DFT results

Cs2Li2PaTe4 in C2/m; r2SCAN+rVV10 shifted to the HSE06 gap; computed onset above band gap: 1.14 eV; onset of direct absorption at 10 per μm: 3.62 eV; direct absorption at 589 nm: 0.00 per μm; efficiency of an ideal solar cell 0.5 μm thick by direct absorption: 5.0 %
HoCdRhO4 in Imma; r2SCAN shifted to the HSE06 gap (remark: 4f levels left out); computed onset above band gap: 0.96 eV; onset of direct absorption at 10 per μm: 3.30 eV; direct absorption at 589 nm: 0.11 per μm; efficiency of an ideal solar cell 0.5 μm thick by direct absorption: 6.1 %
Fe4As5O13 in P-1; r2SCAN+U shifted to the HSE06 gap; computed onset above band gap: 0.04 eV; onset of direct absorption at 10 per μm: 3.37 eV; direct absorption at 589 nm: 0.62 per μm; efficiency of an ideal solar cell 0.5 μm thick by direct absorption: 16.7 %
Na3ScNp2Se6 in C2/m; r2SCAN+rVV10 shifted to the HSE06 gap; computed onset above band gap: 0.35 eV; onset of direct absorption at 10 per μm: 1.85 eV; direct absorption at 589 nm: 19 per μm; efficiency of an ideal solar cell 0.5 μm thick by direct absorption: 21.5 %